compound, space group, system, method, remark, result
CoTe₅, Cmmm, -, GGA-PBEsol, -, D_calc 7.057 g cm⁻³; mean nearest-neighbour (NN) spacing 2.759 angstrom; lattice parameter a 3.878 angstrom; length of lattice vector b 14.40 angstrom; cell length c 5.874 angstrom; average of the 6 shortest interatomic distances from the Co site 2.662 angstrom
MnNF, Pmn21, at 8 GPa, LAK, -, calculated E_g 0.6 eV
InRu₄Mg₅, P4/mmm, -, r²SCAN, -, K_0 92 GPa
monoclinic aluminum orthoniobate, -, -, GGA-PBEsol, doubtful, electron band mass 1.29 m0
MgScAu, P-62m, -, r2SCAN-L, -, N(E) within ~0.2 eV of E_F 0.901 states/eV per atom
Co₂LaAs₂, I4/mmm, -, r²SCAN, -, N(E) within ~0.2 eV of E_F 0.508 states/eV per atom; near-E_F spin polarization -2.08 %; highest spin magnetic moment among all atomic sites 1.023 μ_B; orbital magnetic moment of the most magnetic element 0.036 μ_B
Ir₂CoCr₁₃, P4/mmm, in the unit cell of Fe₁₃CoIr₂, GGA-PBEsol, doubtful, mean nearest-neighbour (NN) spacing 2.428 angstrom; mean first-shell distance at the Cr site 2.585 angstrom
NiAg₈, I4/mmm, -, HSE06, -, E_f 0.1 eV per atom
chalcopyrite MgSiAs2, I-42d, "-4.5% biaxial strain in the (100) plane, other dimensions held", r²SCAN, -, threshold energy for strong absorption (10 per micrometer) 2.842 eV; power reflection coefficient at 589 nm 29.47 %; RI at 589 nm 3.375; extinction coefficient at 589 nm 0.005; RI at 193 nm 1.763; extinction coefficient at 193 nm 2.499
Ga3Sc2In2N7, I4/mmm, -, GGA-PBEsol, -, calculated minimum direct band gap 0.931 eV
NbScMg₂O₆, Fm3̄m, -, LAK, -, E_f -2.6 eV per atom
lutetium scandium oxide, R3c, -, TASK, doubtful, hole effective mass (harmonic mean over directions) 1.528 m0